Simulation summary

According to MACE-MPA-0+D3(BJ) (machine-learned potential), a neutral Bi vacancy in LiSc2BiO6 (R3) (40-atom cell, from the pure elements) has a formation enthalpy of 8.9 eV. At the PET-OMat-S (machine-learned potential) level, a neutral iridium antisite on the silicon site (next to 1 Ir, 7 Ru and 6 Si) in orthorhombic IrRu<sub>7</sub>Si<sub>8</sub> (Fmmm) (relative to the pure elements, supercell of 32 atoms) shows a formation enthalpy of 2.3 eV. According to r2SCAN meta-GGA, a neutral Pd-on-Ni antisite (site 3 of 3) in PdNi3Se6 (R3) (30-atom cell, from the pure elements) has a formation enthalpy of 0.1 eV. At the r2SCAN+SOC level, a neutral Y vacancy in Y2Au2In (P4/mbm) (30-atom cell, from the pure elements) shows a formation enthalpy of 3.3 eV. According to DFT (PBEsol), a neutral manganese monovacancy in tetragonal AgMn<sub>2</sub>Se<sub>4</sub>Sn (I-42m) (relative to the pure elements, supercell of 32 atoms) has a formation enthalpy of 0.1 eV. According to HSE06 hybrid DFT, a neutral iridium monovacancy (next to 11 Ir and 1 Pt) in tetragonal Ir<sub>8</sub>Pt (I4/mmm) (27-atom cell, Ir-rich growth conditions) (remark: doubtful: it includes the strain energy of another functional's geometry) has a formation enthalpy of 2.0 eV. According to r2SCAN meta-GGA, a neutral iridium monovacancy in cubic In<sub>7</sub>Ir<sub>3</sub> (Im-3m) (40-atom cell, Ir-rich growth conditions) (remark: doubtful) has a formation enthalpy of 0.6 eV. At the HSE06 hybrid DFT level, a neutral carbon interstitial in hexagonal InTi<sub>2</sub> (P6<sub>3</sub>/mmc) (relative to the pure elements, supercell of 36 atoms) (remark: doubtful: it includes the strain energy of another functional's geometry) shows a formation enthalpy of -0.7 eV. According to HSE06 hybrid DFT, a neutral In vacancy in In2TeSe (R-3m) (28-atom cell, from the pure elements) (remark: doubtful: it includes the strain energy of another functional's geometry) has a formation enthalpy of 0.0 eV. According to r2SCAN meta-GGA, neutral Vac_Ca in CaMnNiP₂ (I4̄m2) (25-atom supercell, elemental reference states) (remark: doubtful: it relaxed to a cell whose proportions differ from the given one's by over 8%) has a formation enthalpy of 2.9 eV. At the DFT (PBEsol) level, a neutral O vacancy (site 2 of 4) in Na4TiO4 (P-1) (36-atom cell, from the pure elements) shows a formation enthalpy of 5.6 eV. At the rev-vdW-DF2 level, a neutral hafnium monovacancy (site 2 of 4) in trigonal Hf<sub>4</sub>Se<sub>5</sub>Te<sub>5</sub>Zr (P3m1) (relative to the pure elements, supercell of 45 atoms) shows a formation enthalpy of 4.4 eV. According to MACE-MPA-0 (machine-learned potential), a neutral yttrium monovacancy (13-fold site) in tetragonal GaRu<sub>4</sub>Y<sub>5</sub> (P4/mmm) (relative to the pure elements, supercell of 40 atoms) has a formation enthalpy of 3.0 eV. At the DFT (PBEsol) level, a neutral Zn vacancy (site 1 of 7) in Au3Zn13 (Amm2) (32-atom cell, Zn-rich) (remark: doubtful) shows a formation enthalpy of 0.3 eV. At the PET-OMAD-S (machine-learned potential) level, a neutral Se vacancy (site 3 of 5) in MgZn5SSe5 (Pm) (24-atom cell, from the pure elements) shows a formation enthalpy of 3.6 eV. According to PET-OMat-S (machine-learned potential), a neutral tellurium antisite on the silver site (site 1 of 2) in trigonal AgSbTe<sub>2</sub> (P-3m1) (relative to the pure elements, supercell of 36 atoms) has a formation enthalpy of 0.0 eV. At the HSE06 hybrid DFT level, a neutral oxygen interstitial in monoclinic Al<sub>3</sub>Ga<sub>2</sub>N<sub>5</sub> (C2/m) (relative to the pure elements, supercell of 40 atoms) (remark: doubtful: it includes the strain energy of another functional's geometry) shows a formation enthalpy of 1.7 eV. According to DFT-LDA, a neutral Al vacancy in PuAl3 (Pm-3m) (32-atom cell, Pu-rich) has a formation enthalpy of 1.8 eV. According to r2SCAN+SOC, a neutral platinum monovacancy in monoclinic La<sub>2</sub>PtSi<sub>2</sub> (C2/m) (relative to the pure elements, supercell of 30 atoms) (remark: doubtful: it includes the strain energy of another functional's geometry) has a formation enthalpy of 2.9 eV. According to DFT (PBEsol), a neutral calcium monovacancy (12-fold site) in cubic Ca<sub>4</sub>Cu (Pm-3m) (40-atom cell, Cu-rich growth conditions) has a formation enthalpy of 0.8 eV. At the DFT (PBEsol) level, a neutral V vacancy (next to 6 S) in W2V2S7Se (P3m1) (36-atom cell, from the pure elements) (remark: doubtful: it includes the strain energy of another functional's geometry) shows a formation enthalpy of 5.4 eV. At the r2SCAN meta-GGA level, a neutral platinum antisite on the cobalt site in cubic Co<sub>2</sub>PtTe<sub>4</sub> (Fd-3m) (relative to the pure elements, supercell of 28 atoms) shows a formation enthalpy of -0.7 eV. According to HSE06 hybrid DFT, a neutral antimony monovacancy (site 1 of 3) in triclinic In<sub>7</sub>P<sub>4</sub>Sb<sub>3</sub> (P1) (relative to the pure elements, supercell of 28 atoms) (remark: doubtful: it includes the strain energy of another functional's geometry) has a formation enthalpy of 2.4 eV. At the PET-OMat-S (machine-learned potential) level, a neutral carbon interstitial in cubic CrNi<sub>7</sub> (Fm-3m) (32-atom cell, Ni-rich growth conditions) shows a formation enthalpy of 0.7 eV. At the optB88-vdW level, a neutral O vacancy (site 5 of 5) in PbGe4O9 (C2) (28-atom cell, from the pure elements) (remark: doubtful: it includes the strain energy of another functional's geometry) shows a formation enthalpy of 3.1 eV. At the HSE06 hybrid DFT level, a neutral iodine monovacancy in monoclinic Br<sub>2</sub>GeIRb (P2<sub>1</sub>/m) (relative to the pure elements, supercell of 30 atoms) shows a formation enthalpy of 2.1 eV. At the r2SCAN meta-GGA level, a neutral In vacancy (3-fold site) in InAlO3 (R3) (40-atom cell, from the pure elements) shows a formation enthalpy of 7.4 eV. According to AM05, a neutral barium antisite on the silicon site in trigonal BaSi<sub>2</sub> (54-atom cell, Si-rich growth conditions) (remark: doubtful: it includes the strain energy of another functional's geometry) has a formation enthalpy of 4.0 eV. At the AM05 level, a neutral H interstitial in Pt4PdCu4 (I4/mmm) (27-atom cell, from the pure elements) (remark: doubtful: it includes the strain energy of another functional's geometry) shows a formation enthalpy of 0.0 eV. At the DFT (PBEsol) level, a neutral yttrium monovacancy (next to 3 Bi and 3 P) in trigonal Bi<sub>2</sub>PY<sub>3</sub> (P-3m1) (relative to the pure elements, supercell of 24 atoms) shows a formation enthalpy of 4.6 eV. According to DFT (PBEsol), a neutral aluminum monovacancy (site 1 of 5) in tetragonal Al<sub>7</sub>Ba<sub>2</sub>Zn (P-4m2) (relative to the pure elements, supercell of 40 atoms) has a formation enthalpy of 1.4 eV. At the SCAN+rVV10 level, a neutral Ba interstitial in Ba2CdSb2 (Cmc21) (30-atom cell, from the pure elements) (remark: doubtful: it includes the strain energy of another functional's geometry) shows a formation enthalpy of 0.9 eV.